{"formula": "ordered W0.4Mo0.6S2", "sg": "Cm", "xc": "vdW-DF-cx", "direction-averaged hole mass mh (harmonic mean) [m_0]": 0.688}
{"formula": "La3Ag4Sn2Ge2", "sg": "C2/m", "case": "(110) surface plane, 12.9-Å-thick slab", "xc": "PBEsol", "computed Eg [eV]": 0.00}
{"formula": "V3Ru2Ga2", "sg": "R-3m", "xc": "PET-OMAD-S (machine-learned potential)", "second-order elastic constant C44 [GPa]": 63.44, "Poisson's ratio (Hill)": 0.333, "speed of sound (longitudinal, polycrystalline) [km/s]": 5.874, "polycrystalline transverse sound velocity [km/s]": 2.942, "elastic-constant Debye temperature TD [K]": 414.8}
{"formula": "BaCuZn2", "sg": "R-3m", "case": "(11-20) surface plane, 4.3-Å-thick slab", "xc": "WC", "near-Fermi-level density of states (DOS, window half-width ≈ 0.2 eV) [states/eV per atom]": 0.684}
{"formula": "Ba2CuO4", "sg": "I4/mmm", "case": "neutral O vacancy (next to 1 Cu), 35-atom cell", "xc": "r²SCAN", "remark": "doubtful: the average over energy may be far from the value at the Fermi level itself, and can even change the other way", "near-Fermi-level density of states (DOS, window half-width ≈ 0.4 eV) [states/eV per atom]": 0.328}
{"formula": "InAl2P2As", "sg": "Cm", "xc": "MVS", "remark": "doubtful", "electron effective mass [m_0]": 0.33}
{"formula": "Ba2Ag2S2Se", "sg": "C2/m", "xc": "PBEsol", "computed Eg [eV]": 1.02}
{"formula": "Y2PdGe", "sg": "P2_1/m", "case": "(001) surface plane, 14.5-Å-thick slab", "xc": "HSEsol", "near-Fermi-level density of states (DOS, window half-width ≈ 0.2 eV) [states/eV per atom]": 0.210}